| formula | symmetry | case | method | intraband plasma frequency [eV] |
|---|---|---|---|---|
| Al4NaO27Re4W3 | Pc | - | r2SCAN, from the optical spectrum | 3.47 |
| MgZr2N3 | C2/c | wavelength: 555, thickness: 200 | PBEsol, from the optical spectrum | 4.87 |